Computed values

Task: estimate the DFT-PBEsol result for Ag3Co (Pmmm).
Answer: computed band gap 0.00 eV

Q: What does DFT-PBEsol give for La3Sc (Imm2) (+2.4% uniaxial strain along [010])?
A: The computed band gap is 0.00 eV.

Q: What does MS2 give for Pt4S3Se5 (P3m1) (+3% shear strain between [0001] and [1-100])?
A: The computed band gap is 0.00 eV.

Task: estimate the DFT-PBE result for LuPb2AsO6 (P4/mmm) (at 5 GPa).
Answer: computed band gap 0.00 eV

Q: What does HSEsol give for Ge2SbBiTe5 (P3m1)?
A: The computed band gap is 0.64 eV.

Experiment gives unstrained CdAl2S4 (tetragonal, I-4) a band gap of 4.2 eV (approximate).
Q: What does GLLB-SC give for CdAl2S4 (cadmium thioaluminate) (Fd-3m) (on the lattice of ZnAl2S4)?
A: The computed band gap is 4.19 eV.

Q: What does PBE0@PBE give for Nb2TaK3O9 (Amm2) (+1.5% biaxial strain in the (100) plane)?
A: The computed band gap is 4.78 eV.

When SiO2 (amorphous, fused silica) is measured, the band gap is 8.9 eV.
Task: estimate the DFT-PBEsol result for coesite (silica) (C2/c).
Answer: computed band gap 5.51 eV

Task: estimate the PBEsol+D3(BJ) result for HgPbTe2 (P4/mmm).
Answer: computed band gap 0.00 eV

Q: What does DFT (r2SCAN) give for YSb (F-43m)?
A: The computed band gap is 1.74 eV.

Q: What does DFT-PBEsol give for NaCrSe2 (R-3m) (+4.5% shear strain between [0001] and [1-100])?
A: The computed band gap is 0.72 eV.

Q: What does DFT-PBEsol give for AlScN2 (P4/mmm) (-1.6% biaxial strain in the (110) plane)?
A: The computed band gap is 0.49 eV.